Simulation summary

We ran DFT (LDA) on a neutral aluminum antisite on the platinum site (Al<sub>Pt</sub>) in PtNi<sub>3</sub>Al<sub>4</sub> (I4/mmm) (32-atom cell, from the pure elements) (remark: doubtful: it includes the strain energy of another functional's geometry) and found that its defect formation energy is 2.38 eV. We ran DFT (r2SCAN) on a neutral chlorine monovacancy (V<sub>Cl</sub>) in InCdTiCl<sub>6</sub> (P312) (27-atom cell, from the pure elements) and found that its defect formation energy is 2.96 eV. We ran vdW-DF-C09 on a neutral tin monovacancy (V<sub>Sn</sub>) (11-fold site) in Ca<sub>2</sub>Pd<sub>3</sub>Sn<sub>2</sub> (R3m) (28-atom cell, from the pure elements) (remark: doubtful: it includes the strain energy of another functional's geometry) and found that its defect formation energy is 1.90 eV. When a neutral titanium antisite on the molybdenum site (Ti<sub>Mo</sub>) in Ti<sub>3</sub>Mo<sub>2</sub>Al (P4/mmm) (24-atom cell, from the pure elements) is calculated with DFT-PBEsol, the defect formation energy is 0.20 eV. We ran hybrid DFT (HSE06) on neutral interstitial hydrogen (H<sub>i</sub>) in ScRuRh<sub>2</sub>B (P4/mmm) (30-atom cell, from the pure elements) (remark: doubtful: it includes the strain energy of another functional's geometry) and found that its defect formation energy is -0.57 eV. We ran rVV10 on a neutral tellurium monovacancy (V<sub>Te</sub>) (site 3 of 5) in Zr<sub>2</sub>Pd<sub>3</sub>Te<sub>10</sub> (P-1) (30-atom cell, from the pure elements) and found that its defect formation energy is 0.23 eV. When a neutral zinc self-interstitial (Zn<sub>i</sub>) in Cd<sub>5</sub>Zn<sub>3</sub>Se<sub>8</sub> (Cm) (32-atom cell, from the pure elements) is calculated with hybrid DFT (HSE06) (remark: doubtful: it includes the strain energy of another functional's geometry), the defect formation energy is 2.05 eV. When a neutral W vacancy (site 1 of 3) in W5Mo3 (P4/mmm) (32-atom cell, Mo-rich) is calculated with hybrid DFT (HSE06) (remark: doubtful: it includes the strain energy of another functional's geometry), the defect formation energy is 3.99 eV. We ran DFT-PBEsol on a neutral Bi-on-Al antisite (site 2 of 2) in LaBiAl2O6 (R3) (40-atom cell, from the pure elements) and found that its defect formation energy is 9.12 eV. When a neutral vanadium antisite on the manganese site (next to 6 Mn and 8 V) in TaV<sub>2</sub>Mn<sub>3</sub> (P4/mmm) (24-atom cell, from the pure elements) is calculated with r²SCAN+rVV10, the defect formation energy is 0.33 eV. We ran SevenNet-0 (machine-learned potential) on a neutral Nb vacancy in ZrNbRh6 (P63/mmc) (48-atom cell, from the pure elements) and found that its defect formation energy is 3.72 eV. When a neutral Ta vacancy (site 1 of 2) in HfTa2NbC4 (Pmm2) (32-atom cell, from the pure elements) is calculated with PET-MAD-S 1.6 (machine-learned potential), the defect formation energy is 5.29 eV. When a neutral Y-on-Pt antisite (next to 3 Ga, 1 Pd, 3 Pt and 4 Y) in Y2Pt3PdGa2 (P3m1) (32-atom cell, from the pure elements) is calculated with r²SCAN+SOC (remark: doubtful: it includes the strain energy of another functional's geometry), the defect formation energy is 2.22 eV. We ran DFT (r2SCAN) on a neutral sulfur monovacancy (V<sub>S</sub>) (site 1 of 2) in Zn<sub>3</sub>SSe<sub>2</sub> (P3m1) (36-atom cell, from the pure elements) and found that its defect formation energy is 4.14 eV. We ran r²SCAN+SOC on a neutral barium monovacancy (V<sub>Ba</sub>) (site 2 of 2) in Ba<sub>6</sub>PdAu<sub>2</sub>Ag (R3) (30-atom cell, from the pure elements) (remark: doubtful: it includes the strain energy of another functional's geometry) and found that its defect formation energy is 1.61 eV. When a neutral aluminum monovacancy (V<sub>Al</sub>) in ScAgCuAl (F-43m) (32-atom cell, from the pure elements) is calculated with MS-B86bl (remark: doubtful: it includes the strain energy of another functional's geometry), the defect formation energy is 2.62 eV. We ran hybrid DFT (HSE06) on a neutral B interstitial in AgCu4Al3 (Pmma) (32-atom cell, from the pure elements) (remark: doubtful: it includes the strain energy of another functional's geometry) and found that its defect formation energy is 2.93 eV. We ran SevenNet-l3i5+D3(BJ) (machine-learned potential) on a neutral oxygen monovacancy (V<sub>O</sub>) (site 2 of 4) in CaPbSn<sub>2</sub>O<sub>6</sub> (Amm2) (30-atom cell, from the pure elements) and found that its defect formation energy is 3.35 eV. We ran PET-OMat-S (machine-learned potential) on a neutral aluminum monovacancy (V<sub>Al</sub>) (4-fold site) in LaGaAl<sub>3</sub> (I4mm) (45-atom cell, from the pure elements) and found that its defect formation energy is 0.73 eV. When a neutral Sr vacancy in SrRhGeSi2 (I4mm) (25-atom cell, from the pure elements) is calculated with PET-MAD-S 1.6 (machine-learned potential), the defect formation energy is 3.61 eV. We ran hybrid DFT (HSE06) on a neutral indium monovacancy (V<sub>In</sub>) (site 1 of 2) in In<sub>3</sub>Al<sub>2</sub>Sb<sub>5</sub> (I-4m2) (30-atom cell, from the pure elements) (remark: doubtful: it includes the strain energy of another functional's geometry) and found that its defect formation energy is 3.20 eV. When a neutral yttrium monovacancy (V<sub>Y</sub>) in Y<sub>2</sub>NiAl<sub>8</sub> (P4/mmm) (33-atom cell, from the pure elements) is calculated with hybrid DFT (HSE06) (remark: doubtful: it includes the strain energy of another functional's geometry), the defect formation energy is 2.73 eV. When a neutral hafnium monovacancy (V<sub>Hf</sub>) in La<sub>2</sub>HfZrO<sub>7</sub> (Imma) (44-atom cell, from the pure elements) is calculated with DFT-PBEsol, the defect formation energy is 17.24 eV. When a neutral indium self-interstitial (In<sub>i</sub>) in ZrPdIn<sub>2</sub> (P4/mmm) (32-atom cell, from the pure elements) is calculated with hybrid DFT (HSE06) (remark: doubtful: it includes the strain energy of another functional's geometry), the defect formation energy is 4.61 eV.